Computed values

Mo₄Cr₂O₉ (space group P-3c1), transition: Néel
functional: HSE06 fit to orders, Monte Carlo
T_N (HSE06, fit to magnetic configurations): 1038 K

GaBi₃Te₆ (space group Cm)
functional: r2SCAN+rVV10
remark: the magnetic order is undecided
max. atomic moment: 0.24 Bohr magnetons
magnetization: 0.00 T
spin polarization ratio at the Fermi energy (absolute value): 6 %